Q: What does r²SCAN+D3(BJ) give for monoclinic Sn2HfTe6 (space group C2/m, monoclinic) (-0.5% strain applied along the [001] axis) (remark: doubtful)?
A: The density of states within about 0.2 eV of the Fermi energy is 0.421 states/eV per atom.

Task: estimate the HSE06 result for orthorhombic Bi2CoLa4 (space group Cmmm, orthorhombic).
Answer: density of states within about 0.2 eV of the Fermi energy 0.559 states/eV per atom and energy difference ΔE with respect to the I4/mmm phase 72.60 meV per atom

Task: estimate the HSE06 result for rhombohedral In5N4P (space group R3m, rhombohedral).
Answer: density of states within about 0.2 eV of the Fermi energy 0.058 states/eV per atom

Task: estimate the r2SCAN result for CrO (space group P42/mmc) (on the lattice of CuO).
Answer: density of states within about 0.2 eV of the Fermi energy 0.256 states/eV per atom, avg. Fermi velocity vF 5.122 10⁵ m/s, DOS spin polarization near EF -12.22 % and maximum local spin moment 3.170 Bohr magnetons